| Formula | Space group | Case | Method | Remark | Result |
|---|---|---|---|---|---|
| BeZnS2 | I-42d | neutral Zn vacancy, 32-atom cell, from the pure elements | PBEsol | doubtful | formation energy 4.1 eV |
| MnS2 | R-3m, no. 166 | freestanding sheet, 3L | rMS-RPBEl | - | density of states within about 0.2 eV of the Fermi level 0.157 states/eV per atom; spin polarisation near the Fermi level -16.23 %; largest spin moment on one atom 2.935 μB |
| SnSi4C2Ge3 | Cm, no. 8 | neutral carbon on the silicon site (CSi) (next to 1 C), 30-atom cell, chemical potentials of the pure elements | HSE06 | doubtful: it includes the strain energy of another functional's geometry | formation energy 2.0 eV |
| ScAgZrSe4 | Imma, no. 74 | - | r2SCAN | - | lattice constant a 7.924 Å; lattice constant b 7.958 Å; lattice constant c 11.23 Å |
| In3Ga5P2As6 | P1, no. 1 | - | PBE0 | - | calculated widest gap near the Fermi level 1.481 eV; calculated gap between filled and empty levels 1.481 eV |
| Sc3Ir2Cu | P4/mmm, no. 123 | (110) surface plane, 4.4 Å thick | PET-OMAD-S (machine-learned potential) | - | surface energy 1.5 J/m² |
| La4SbSe2S | Imma, no. 74 | - | HSE06 | - | calculated band gap 0.0 eV |
| HfZr3Co4Zn2 | C2, no. 5 | - | PBEsol | doubtful: it relaxed to a cell whose proportions differ from the given one's by over 8% | density of states within about 0.4 eV of the Fermi level 0.879 states/eV per atom; energy of mixing from Hf2Co2Zn and Zr2Co2Zn in the Immm structure 0.878 meV/atom |
| Ti4Ni4Ge3Si | Pm, no. 6 | zinc atom occupying a nickel lattice site (ZnNi) (site 1 of 4), 1-in-8 replacement | r2SCAN | - | density of states within about 0.4 eV of the Fermi level 0.549 states/eV per atom |
| HfTi2Sb | Cmcm, no. 63 | (110) surface plane, 7.6 Å thick | HSE06 | - | work function 3.6 eV |
| Sr3CaRu2O9 | P21/c, no. 14 | barium atom occupying a strontium lattice site (BaSr) (site 3 of 3), 1-in-12 replacement | r2SCAN0 | not the ground state | calculated widest gap near the Fermi level 3.207 eV; calculated gap between filled and empty levels 3.207 eV; net spin moment of the cell 24 μB; largest spin moment on one atom 1.817 μB |
| Zr3Zn3N | Fd-3m, no. 227 | tantalum atom occupying a zirconium lattice site (TaZr), 1-in-12 replacement | r2SCAN+SOC | - | density of states within about 0.4 eV of the Fermi level 0.593 states/eV per atom |
| SbAlTe3 | P21/m | (010) surface, 8.1 Å film | SCAN | - | electron affinity 4.1 eV |
| VMn2As | Fm-3m, no. 225 | phosphorus atom occupying an arsenic lattice site (P_As), 1-in-8 replacement | r2SCAN+SOC | - | substitution energy -1.0 eV |
| AsNbO4 | P-1, no. 2 | - | SevenNet-0+D3(BJ) (machine-learned potential) | - | formation energy -1.9 eV per atom |
| HfAuAl | P-62m, no. 189 | (10-10) surface plane, 11.7 Å thick | HSE06 | doubtful: it includes the strain energy of another functional's geometry | surface energy 2.2 J/m² |